| Crystal | Space group | Case | Method | Remark | Result |
|---|---|---|---|---|---|
| rhombohedral HgIn4As4S | R3m, rhombohedral | - | r²SCAN | - | lowest q = 0 optical phonon frequency ν_opt (minus sign if imaginary) 20.51 cm-1 |
| orthorhombic TaPd2 | Immm, orthorhombic | +2.4% biaxial strain in the (001) plane | optPBE-vdW | - | lowest q = 0 optical phonon frequency ν_opt (minus sign if imaginary) 100.1 cm-1 |
| rhombohedral TiTeHI | R3m, rhombohedral | - | PET-OMat-S+D3(BJ) (machine-learned potential) | - | lowest q = 0 optical phonon frequency ν_opt (minus sign if imaginary) 94.64 cm-1 |
| trigonal BeZnTe2 | P3m1, trigonal | -1.5% biaxial strain in the (0001) plane | PBEsol | - | lowest q = 0 optical phonon frequency ν_opt (minus sign if imaginary) 50.68 cm-1; average κL at 300 K 21.15 W/(m K); lattice contribution to the thermal conductivity normal to the c axis at 300 K 22.94 W/(m K); c-axis phonon thermal conductivity κph at T = 300 K 17.58 W/(m K); direction-averaged lattice contribution to the thermal conductivity at 300 K with every element isotopically pure 23.17 W/(m K) |
| cubic CaSc2O4 | Fd-3m, cubic | - | PET-MAD-S 1.6 (machine-learned potential) | - | lowest q = 0 optical phonon frequency ν_opt (minus sign if imaginary) 161.4 cm-1; average κL at 300 K 13.15 W/(m K); direction-averaged lattice contribution to the thermal conductivity at 300 K with every element isotopically pure 13.21 W/(m K) |
| monoclinic Zr2CoNi | P2_1/m, monoclinic | - | EAM (force field) | doubtful: it relaxed to a cell whose proportions differ from the given one's by over 8% | lowest q = 0 optical phonon frequency ν_opt (minus sign if imaginary) 43.86 cm-1 |
| trigonal Cd4S2SeTe | P3m1, trigonal | - | PET-OMat-S+D3(BJ) (machine-learned potential) | - | lowest q = 0 optical phonon frequency ν_opt (minus sign if imaginary) 10.80 cm-1; average κL at 300 K 2.356 W/(m K); lattice contribution to the thermal conductivity normal to the c axis at 300 K 2.647 W/(m K); c-axis phonon thermal conductivity κph at T = 300 K 1.772 W/(m K); direction-averaged lattice contribution to the thermal conductivity at 300 K with every element isotopically pure 2.387 W/(m K) |
| orthorhombic Mg3Hf2TiIr3Al3 | Imm2, orthorhombic | -0.75% biaxial strain in the (001) plane | PBEsol | - | lowest q = 0 optical phonon frequency ν_opt (minus sign if imaginary) 84.30 cm-1 |
| trigonal GeSn6C | P3m1, trigonal | -1.2% biaxial strain in the (0001) plane | PET-MAD-S 1.6 (machine-learned potential) | - | lowest q = 0 optical phonon frequency ν_opt (minus sign if imaginary) 25.31 cm-1 |
| orthorhombic SiS2 | Pna2_1, orthorhombic | -0.75% biaxial strain in the (001) plane | HSE06 | - | lowest q = 0 optical phonon frequency ν_opt (minus sign if imaginary) 91.98 cm-1 |
| trigonal Co2Sn2Ge | P-3m1, trigonal | on the lattice of Co2Al2Ge | SevenNet-0 (machine-learned potential) | - | lowest q = 0 optical phonon frequency ν_opt (minus sign if imaginary) 107.0 cm-1 |
| hexagonal VSi2 | - | +2% biaxial strain in the (11-20) plane | MACE-MPA-0 (machine-learned potential) | - | lowest q = 0 optical phonon frequency ν_opt (minus sign if imaginary) 181.8 cm-1 |
| hexagonal FeGe | P6/mmm | -1.5% biaxial strain in the (10-10) plane | r²SCAN | - | lowest q = 0 optical phonon frequency ν_opt (minus sign if imaginary) 112.7 cm-1 |
| cubic MgCo2In | Fm-3m, cubic | - | LDA | - | lowest q = 0 optical phonon frequency ν_opt (minus sign if imaginary) 183.5 cm-1 |
| monoclinic PbCl4 | C2/c, monoclinic | at 1.5 GPa | r2SCAN+D3(BJ) | - | lowest q = 0 optical phonon frequency ν_opt (minus sign if imaginary) 35.06 cm-1 |
| monoclinic ordered Sn0.2Si0.4Ge0.4 | Cm, monoclinic | at 1.5 GPa | GFN1-xTB (tight binding) | - | lowest q = 0 optical phonon frequency ν_opt (minus sign if imaginary) 39.62 cm-1 |
| cubic Sc6Sn2N | Fm-3m, cubic | - | SevenNet-0 (machine-learned potential) | - | lowest q = 0 optical phonon frequency ν_opt (minus sign if imaginary) 60.97 cm-1 |
| tetragonal MgPt2Al | I4/mmm, tetragonal | - | PBEsol | - | lowest q = 0 optical phonon frequency ν_opt (minus sign if imaginary) 73.22 cm-1; e-ph resistivity at 300 K (I ∥ ab) 5.280 μΩ cm; ρph(300 K) along c 2.938 μΩ cm; λep 0.211; electron mean free path at 300 K 36.60 nm |
| tetragonal BP | P4_2/mnm, tetragonal | - | BLYP | - | lowest q = 0 optical phonon frequency ν_opt (minus sign if imaginary) 116.6 cm-1 |
| MgRuGa | Pmmm | +2.4% biaxial strain in the (100) plane, other dimensions held | HSE06 | - | lowest q = 0 optical phonon frequency ν_opt (minus sign if imaginary) 139.7 cm-1 |
| Na2V2Br5Cl | Amm2 | - | PET-OMat-S (machine-learned potential) | not the ground state | lowest q = 0 optical phonon frequency ν_opt (minus sign if imaginary) -61.57 cm-1 |
| A7 Sb | - | -0.5% biaxial strain in the (11-20) plane | r²SCAN | - | lowest q = 0 optical phonon frequency ν_opt (minus sign if imaginary) 111.0 cm-1 |
| tetragonal NbSiP | P4/nmm, tetragonal | - | PET-OMAD-S (machine-learned potential) | - | lowest q = 0 optical phonon frequency ν_opt (minus sign if imaginary) 144.6 cm-1 |
| CsKIn2Pb2 | P4mm | +3.38% shear strain between [100] and [001] | PBEsol | - | lowest q = 0 optical phonon frequency ν_opt (minus sign if imaginary) 29.07 cm-1 |